Calculated properties

| Formula | Space group | Method | Result |
|---|---|---|---|
| tetragonal ZnCo4Hf5 | #123 | GGA-PBEsol | magnetic moment 0.2 Bohr magnetons per atom |
| tetragonal Al4GaN5 | #87 | HSE | mean atomic volume 8 Å³/atom |